DFT results

GaN, Zn atom occupying a Ga lattice site next to a vacant N site, charge +2
functional: r2SCAN
remark: such values missed their lab check
initial-state chemical shift of the N 1s binding energy with respect to the defect-free host, averaged over 3 atoms located 2.4 Å from the center of the defect: 0.43 eV
initial-state chemical shift of the N 1s binding energy with respect to the defect-free host, averaged over 3 atoms located 3.4 Å from the center of the defect: 1.08 eV
initial-state chemical shift of the N 1s binding energy with respect to the defect-free host, averaged over 2 atoms located 3.9 Å from the center of the defect: 1.05 eV
initial-state chemical shift of the N 1s binding energy with respect to the defect-free host, averaged over 2 atoms located 4.2 Å from the center of the defect: 1.10 eV